{"compound": "SnGeSe4", "system": "isolated sheet", "method": "WC", "valence band maximum below the vacuum level [eV]": 5.9}
{"compound": "monoclinic potassium lead hafnium selenide K2PbHfSe4", "space_group": "No. 10", "system": "point defect Ta_Hf, 1 in every 4 substituted", "method": "r2SCAN+rVV10", "computed largest eigenvalue gap in the neighborhood of the Fermi level [eV]": 0.668, "computed gap between the highest occupied and lowest unoccupied levels [eV]": 0.668}
{"compound": "monoclinic potassium strontium zinc sulfide K2SrZn2S4", "space_group": "No. 12", "system": "point defect Sr_i^{0}, 27-site supercell", "method": "DFT (r2SCAN)", "maximum host-atom displacement [angstrom]": 2.946}
{"compound": "monoclinic BiSbSeTe2", "space_group": "No. 8", "system": "isolated sheet, 2-layer-thick film", "method": "SG4", "remark": "doubtful", "electron affinity [eV]": 4.5}
{"compound": "vacancy-ordered double perovskite Rb2ZrCl6", "space_group": "No. 225", "system": "point defect V_Rb^{0}, 36-site supercell", "method": "DFT (LDA)", "computed largest eigenvalue gap in the neighborhood of the Fermi level [eV]": 3.418, "computed gap between the highest occupied and lowest unoccupied levels [eV]": 0.000}
{"compound": "tetragonal SrPt2ZnIn intermetallic", "space_group": "No. 119", "system": "point defect In_Sr^{0}, 25-site supercell", "method": "r2SCAN+SOC", "density of electronic states g(E) within roughly 0.4 eV on either side of the Fermi level [states/eV per atom]": 0.406}
{"compound": "orthorhombic Ca2Co2GeN", "space_group": "No. 71", "method": "DFT (r2SCAN)", "lattice parameter a [angstrom]": 3.843, "unit-cell parameter b [angstrom]": 6.049, "cell parameter along the c axis [angstrom]": 8.756, "crystal density [g cm⁻³]": 4.645, "average nearest-neighbor distance [angstrom]": 2.093, "avg. distance from Ge to its 4 NNs [angstrom]": 2.316}
{"compound": "La2C2O", "space_group": "C2/c", "system": "(010) surface, 8.6 Å film", "method": "TM", "density of electronic states g(E) within roughly 0.2 eV on either side of the Fermi level [states/eV per atom]": 0.268}
{"compound": "In3NAsSb", "space_group": "Imm2", "system": "S substituting for N, 1 in 5", "method": "DFT (r2SCAN)", "lattice parameter a [angstrom]": 4.229, "unit-cell parameter b [angstrom]": 4.257, "cell parameter along the c axis [angstrom]": 17.53, "mean distance between the dopant and its 4 nearest neighbours [angstrom]": 2.783, "relative change in mean atomic volume [%]": 3.758}
{"compound": "trigonal tantalum molybdenum nitride Ta5MoN6", "space_group": "No. 157", "method": "HISS", "density of electronic states g(E) within roughly 0.4 eV on either side of the Fermi level [states/eV per atom]": 0.196}
{"compound": "Cd3ZnSe4", "space_group": "P-43m", "system": "neutral Se vacancy, 32-atom cell, from the pure elements", "method": "DFT (PBEsol)", "energy of formation [eV]": 2.5}
{"compound": "(100)-oriented tetragonal calcium manganese iron germanide CaMnFeGe2 surface", "space_group": "No. 119", "system": "7.7 Å thick film", "method": "DFT (LDA)", "density of electronic states g(E) within roughly 0.2 eV on either side of the Fermi level [states/eV per atom]": 0.682, "spin polarization near the Fermi level [%]": -37.40, "largest atomic spin magnetic moment [μB]": 2.731}